First-principles data

According to DFT-LDA, BiGaS3 [P21/m] (remark: doubtful: it includes the strain energy of another functional's geometry) has an energy of formation of -0.5 eV per atom.
According to r2SCANh, Se [P3221] has a calculated band gap of 1.9 eV. In experiments on Se (hexagonal tellurium structure), the band gap is 1.8 eV (298 K).
According to PET-OMat-S (machine-learned potential), GaZrSc [I4mm] (remark: without LO-TO splitting) has a top optical phonon of 224 cm⁻¹.
According to revPBE0, Ba<sub>2</sub>TeO [P4/mmm] has a calculated band gap of 2.7 eV. Measurements on Ba2TeO (P4/nmm) find an optical gap of 3.0 eV (approximate value).